PBEsol gives Fe_In in rhombohedral IGZO (R3m) (ordered model, q = +1, spin moment 4 μB) (remark: its small supercell probably lowers the symmetry) a 4th shortest Fe–O interatomic distance of 1.96 Å, a spring constant along the line from iron to the 4th closest oxygen atom of 2.3 eV/Å², a 5th shortest Fe–O interatomic distance of 2.11 Å, a spring constant along the line from iron to the 5th closest oxygen atom of 0.3 eV/Å², a 6th shortest Fe–O interatomic distance of 2.20 Å and a spring constant along the line from iron to the 6th closest oxygen atom of -0.6 eV/Å².
r2SCAN gives Feᵢ in monoclinic hafnium dioxide (+2 charge state with 2 unpaired e⁻) a nearest-neighbor Fe–O distance (2 O atoms) of 1.87 Å, a Fe–O bond-stretching stiffness for each of the 2 O atoms closest to Fe of 11.7 eV/Å², a Fe–O distance (3rd to 4th nearest O atoms) of 1.90 Å, a spring constant for stretching between iron and the 3rd to 4th closest oxygen atoms of 10.4 eV/Å², a nearest-neighbor Fe–Hf distance (2 Hf atoms) of 2.51 Å and a Fe–Hf bond-stretching stiffness for each of the 2 Hf atoms closest to Fe of 7.3 eV/Å².